DFT results

formula  space group  system  functional  remark  result
oxygen vacancy in amorphous In–Ga–O (In:Ga = 1:5)  -  structure 6, 180 atoms per cell, E_F = E_C, μ = ½E(O2)  HSE06  a learned potential made the glass; not checked against measurements; corrected for the glass's own relaxation  lowest formation energy plus long-range migration barrier (charge +2) 4.70 eV
Cu(100) with 5.9 Cl/nm² on the terrace  -  etch step *CuCl + *Cl → CuCl2(g) (the Cu is an adatom, and takes Cl from the terrace), 1.01 nm² surface cell  RPBE//r2SCAN+rVV10  not checked against measurements; the open-shell product is less sure  overall barrier (largest rise from any state to a later one, desorption included) 1.76 eV
gaseous SrH  -  name: strontium monohydride  ωB97X-D3(BJ)  -  zero-point energy 0.075 eV; harmonic wavenumber 1207 cm-1
a-InGaZnO (In:Ga:Zn = 1:2:1)  -  O atom (neighbours Ga at 1.85 Å (which has 4 O), Zn at 1.91 Å (4 O), In at 2.15 Å (6 O)), pristine, quenched model 1, 1 eV broadening, energies calibrated against the measured ZnO peak  r2SCAN with a full core hole  not checked against measurements; a learned potential made the glass  peak cross-section of the O K-edge absorption (1st of 3 peaks) 1.37 Mb; peak cross-section of the O K-edge absorption (2nd of 3 peaks) 0.97 Mb; peak cross-section of the O K-edge absorption (3rd of 3 peaks) 0.39 Mb
gas-phase ion-pair formation e⁻ + RhCp(CO)(OH2) → Rh(CO)(OH2)⁺ + Cp⁻ + e⁻  -  -  B2GP-PLYP-D3(BJ)//ωB97X-D3(BJ)  not checked against measurements; a ground state's spin is unsure  thermochemical threshold energy at 0 K 8.46 eV
(101)-oriented alpha-cristobalite SiO2 with 4.9 Q3 Si-OH surface sites per nm²  -  band of the umbrella of CH3 bonded to Si (2 modes per cell) at the reacting site after the step O-H* + SiMe3Cl → O-SiMe2Cl* + CH4, cell area 1.6 nm²  r2SCAN+rVV10  such values missed their lab check in r2SCAN+rVV10; the product may have lower forms  harmonic wavenumber of the band's lowest mode 1278 cm-1; harmonic wavenumber of the band's highest mode 1282 cm-1
threefold-coordinated C atom (Si_3≡C•) near the interface of SiO2 on polar 4H-SiC faces  -  4H-SiC(000-1) C-face/SiO2, interface no. 2, 0.9 Å on the semiconductor side  HISS  one site in one model; one charge is only metastable; the same calculation in HSE06 failed its lab check  transition level above valence band of 4H-SiC (+1/0) -0.06 eV
Ta(110) with adsorbed BCl3 and no other surface species or termination layer  -  molecularly adsorbed at 0.81 per nm²  vdW-DF2  the same calculation in r2SCAN+rVV10 missed its lab check; at best metastable, as a reacted form is lower in r2SCAN+rVV10  adsorption energy (negative if bound) -1.31 eV
gas-phase ion-pair formation e⁻ + InCl3(OMe2) → InCl3⁻ + Me2O⁺ + e⁻  -  -  ωB97M-V//ωB97X-D3(BJ)  not checked against measurements  thermochemical threshold energy at 0 K 8.35 eV
wurtzite Al0.75Sc0.25N containing 4.17 at.% indium relative to total cations  -  unstressed, one Al34Sc12In2N48 SQS, uniform polarity inversion across the flat-layer hexagonal state  LDA  the same calculation in r2SCAN+rVV10 missed its lab check; real films switch at far lower fields  intrinsic coercive field from the path's steepest slope (forward) 15.4 MV/cm; intrinsic coercive field from the path's steepest slope (backward) 14.6 MV/cm
the gas-phase reaction WCl5 + C6H5OH → W(OC6H5)Cl4 + HCl  -  second reactant: a molecular model of a phenolic hydroxyl; surface modeled: an oxidised carbon mask, or a resist  r2SCAN-D4//ωB97X-D3(BJ)  not checked against measurements; strong spin-orbit coupling is left out  reaction enthalpy at 298 K -25.6 kJ/mol
Al2BLaRu2  No. 123  at the r2SCAN equilibrium geometry  r2SCAN  -  ballistic conductance per area (across the (001) plane) 0.341 ×10¹⁵ S/m²; ballistic conductance per area (across the (100) plane) 0.283 ×10¹⁵ S/m²; ballistic conductance per area (across the (110) plane) 0.272 ×10¹⁵ S/m²; ballistic conductance per area (across the (101) plane) 0.321 ×10¹⁵ S/m²; ballistic conductance per area (across the (111) plane) 0.301 ×10¹⁵ S/m²